Calculated properties

We ran r²SCAN on G-phase Ti$_{6}$Ni$_{16}$Ge$_{7}$ and found that its mean Bader basin volume (Ti) is 11.1 Å³, its mean Bader basin volume (Ni) is 12.5 Å³ and its mean Bader basin volume (Ge) is 13.3 Å³. We ran r²SCAN on rhombohedral Ni$_{3}$Ga$_{2}$Te$_{2}$ (R-3m, #166) and found that its mean Bader basin volume (Ni) is 13.4 Å³, its mean Bader basin volume (Ga) is 19.3 Å³ and its mean Bader basin volume (Te) is 31.6 Å³. When orthorhombic LaY$_{2}$Mg$_{3}$Ir$_{2}$Pd (Amm2, #38) is calculated with r²SCAN, the mean Bader basin volume (La) is 22.3 Å³, the mean Bader basin volume (Y) is 16.4 Å³, the mean Bader basin volume (Mg) is 7.5 Å³, the mean Bader basin volume (Ir) is 37.3 Å³ and the mean Bader basin volume (Pd) is 40.7 Å³. We ran r2SCAN+U on orthorhombic TlCoGaO$_{4}$ (Imma, #74) and found that its mean Bader basin volume (Tl) is 14.2 Å³, its mean Bader basin volume (Co) is 9.2 Å³, its mean Bader basin volume (Ga) is 9.4 Å³ and its mean Bader basin volume (O) is 12.8 Å³. When rhombohedral zirconium tungsten molybdate (R3, #146) is calculated with r²SCAN, the mean Bader basin volume (Zr) is 10.2 Å³, the mean Bader basin volume (W) is 10.6 Å³, the mean Bader basin volume (Mo) is 10.2 Å³ and the mean Bader basin volume (O) is 16.6 Å³. We ran r2SCAN+U on triclinic Ra$_{3}$TiTa$_{2}$O$_{9}$ (P-1, #2) and found that its mean Bader basin volume (Ra) is 23.8 Å³, its mean Bader basin volume (Ti) is 9.8 Å³, its mean Bader basin volume (Ta) is 9.3 Å³ and its mean Bader basin volume (O) is 12.9 Å³. When tetragonal La$_{2}$PdAu$_{3}$In$_{4}$ (P-4m2, #115) is calculated with r²SCAN, the mean Bader basin volume (La) is 24.4 Å³, the mean Bader basin volume (Pd) is 22.9 Å³, the mean Bader basin volume (Au) is 27.7 Å³ and the mean Bader basin volume (In) is 21.0 Å³. We ran r²SCAN on La5Co2Al3 (Cmcm) and found that its mean Bader basin volume (La) is 27.1 Å³, its mean Bader basin volume (Co) is 22.7 Å³ and its mean Bader basin volume (Al) is 24.6 Å³. We ran r²SCAN on α-ruthenium tetraphosphide and found that its mean Bader basin volume (Ru) is 15.4 Å³ and its mean Bader basin volume (P) is 15.5 Å³. When rhombohedral UHSBr (R3m, #160) is calculated with r2SCAN+rVV10, the mean Bader basin volume (U) is 18.2 Å³, the mean Bader basin volume (H) is 6.0 Å³, the mean Bader basin volume (S) is 28.6 Å³ and the mean Bader basin volume (Br) is 31.2 Å³. We ran r2SCAN+rVV10 on triclinic C$_{17}$H$_{15}$BrO (P-1, #2) and found that its mean Bader basin volume (C) is 10.3 Å³, its mean Bader basin volume (H) is 6.4 Å³, its mean Bader basin volume (O) is 17.9 Å³ and its mean Bader basin volume (Br) is 35.1 Å³. When orthorhombic Rb$_{2}$LiGaSb$_{2}$ (Ibam, #72) is calculated with r2SCAN+rVV10, the mean Bader basin volume (Rb) is 31.2 Å³, the mean Bader basin volume (Li) is 4.3 Å³, the mean Bader basin volume (Ga) is 19.6 Å³ and the mean Bader basin volume (Sb) is 52.2 Å³. When monoclinic lead uranate (C2/c, #15) is calculated with r²SCAN, the mean Bader basin volume (Pb) is 23.5 Å³, the mean Bader basin volume (U) is 14.4 Å³ and the mean Bader basin volume (O) is 14.8 Å³. We ran r2SCAN+U on monoclinic Sr$_{2}$FePtO$_{6}$ (P2$_{1}$/c, #14) and found that its mean Bader basin volume (Sr) is 15.5 Å³, its mean Bader basin volume (Fe) is 7.2 Å³, its mean Bader basin volume (Pt) is 11.4 Å³ and its mean Bader basin volume (O) is 12.1 Å³. When tetragonal BaAuGa$_{2}$Sn (I4mm, #107) is calculated with r²SCAN, the mean Bader basin volume (Ba) is 26.9 Å³, the mean Bader basin volume (Au) is 27.9 Å³, the mean Bader basin volume (Ga) is 19.8 Å³ and the mean Bader basin volume (Sn) is 29.3 Å³. When rhombohedral Li$_{2}$GeWO$_{6}$ (R3, #146) is calculated with r²SCAN, the mean Bader basin volume (Li) is 3.2 Å³, the mean Bader basin volume (Ge) is 6.3 Å³, the mean Bader basin volume (W) is 8.8 Å³ and the mean Bader basin volume (O) is 13.5 Å³. We ran r²SCAN on orthorhombic MnSiON (Pca2$_{1}$, #29) and found that its mean Bader basin volume (Mn) is 9.8 Å³, its mean Bader basin volume (Si) is 9.4 Å³, its mean Bader basin volume (O) is 12.4 Å³ and its mean Bader basin volume (N) is 13.2 Å³. When trigonal La$_{2}$H$_{2}$ICl$_{3}$ (P3m1, #156) is calculated with r2SCAN+rVV10, the mean Bader basin volume (La) is 20.1 Å³, the mean Bader basin volume (H) is 8.5 Å³, the mean Bader basin volume (I) is 42.9 Å³ and the mean Bader basin volume (Cl) is 31.3 Å³. We ran r2SCAN+rVV10 on triclinic C$_{9}$H$_{14}$N$_{3}$O$_{10}$S$_{3}$Sm (P-1, #2) and found that its mean Bader basin volume (N) is 14.9 Å³, its mean Bader basin volume (H) is 3.4 Å³, its mean Bader basin volume (Sm) is 14.4 Å³, its mean Bader basin volume (C) is 6.6 Å³, its mean Bader basin volume (O) is 16.2 Å³ and its mean Bader basin volume (S) is 25.2 Å³. When orthorhombic C$_{5}$H$_{5}$NOS (Pna2$_{1}$, #33) is calculated with r2SCAN+rVV10, the mean Bader basin volume (C) is 9.2 Å³, the mean Bader basin volume (H) is 5.8 Å³, the mean Bader basin volume (O) is 18.3 Å³, the mean Bader basin volume (N) is 16.1 Å³ and the mean Bader basin volume (S) is 23.8 Å³. When trigonal In$_{7}$Ga$_{2}$ (P-31m, #162) is calculated with r²SCAN, the mean Bader basin volume (In) is 26.7 Å³ and the mean Bader basin volume (Ga) is 23.1 Å³. When monoclinic MgZn$_{2}$Ti$_{3}$O$_{8}$ (C2/m, #12) is calculated with r2SCAN+U, the mean Bader basin volume (Mg) is 4.5 Å³, the mean Bader basin volume (Zn) is 10.8 Å³, the mean Bader basin volume (Ti) is 7.5 Å³ and the mean Bader basin volume (O) is 12.9 Å³. When Pd4CuIn3 (P4/mmm) is calculated with r²SCAN, the mean Bader basin volume (Pd) is 17.8 Å³, the mean Bader basin volume (Cu) is 12.0 Å³ and the mean Bader basin volume (In) is 15.8 Å³. When hexagonal RbAu$_{4}$In$_{6}$ (P-6m2, #187) is calculated with r²SCAN, the mean Bader basin volume (Rb) is 24.9 Å³, the mean Bader basin volume (Au) is 26.2 Å³ and the mean Bader basin volume (In) is 21.6 Å³. When triclinic C$_{8}$H$_{10}$F$_{3}$N$_{3}$O$_{4}$ (P1, #1) is calculated with r2SCAN+rVV10, the mean Bader basin volume (C) is 7.0 Å³, the mean Bader basin volume (H) is 4.1 Å³, the mean Bader basin volume (O) is 17.2 Å³, the mean Bader basin volume (N) is 13.6 Å³ and the mean Bader basin volume (F) is 14.6 Å³. We ran r2SCAN+rVV10 on orthorhombic ordered La$_{2}$Se$_{2.5}$S$_{0.5}$ (Immm, #71) and found that its mean Bader basin volume (La) is 22.4 Å³, its mean Bader basin volume (Se) is 37.8 Å³ and its mean Bader basin volume (S) is 32.4 Å³. When trigonal Co$_{25}$Si$_{9}$ (P-3, #147) is calculated with r²SCAN, the mean Bader basin volume (Co) is 10.8 Å³ and the mean Bader basin volume (Si) is 10.6 Å³. We ran r²SCAN on rhombohedral Sc$_{3}$CrFe$_{8}$ (R3m, #160) and found that its mean Bader basin volume (Sc) is 10.9 Å³, its mean Bader basin volume (Cr) is 14.5 Å³ and its mean Bader basin volume (Fe) is 15.5 Å³. We ran r²SCAN on trigonal Y$_{3}$P$_{2}$Se (P-3m1, #164) and found that its mean Bader basin volume (Y) is 15.3 Å³, its mean Bader basin volume (P) is 30.6 Å³ and its mean Bader basin volume (Se) is 32.5 Å³. When inverse Heusler Mn$_{2}$CoSi is calculated with r²SCAN, the mean Bader basin volume (Mn) is 10.4 Å³, the mean Bader basin volume (Co) is 11.4 Å³ and the mean Bader basin volume (Si) is 12.5 Å³. When cubic V$_{4}$SbS$_{8}$ (F-43m, #216) is calculated with r²SCAN, the mean Bader basin volume (V) is 9.7 Å³, the mean Bader basin volume (Sb) is 23.0 Å³ and the mean Bader basin volume (S) is 24.4 Å³. We ran r²SCAN on monoclinic RuTeSe (P2$_{1}$/c, #14) and found that its mean Bader basin volume (Ru) is 16.7 Å³, its mean Bader basin volume (Te) is 24.1 Å³ and its mean Bader basin volume (Se) is 21.4 Å³.